SrCaIr2Fe2Ge4 (space group C222) | DFT-LDA (remark: doubtful: it includes the strain energy of another functional's geometry) | energy of mixing from CaIrFeGe2 and SrIrFeGe2 in the I-4m2 structure: 4.433 meV/atom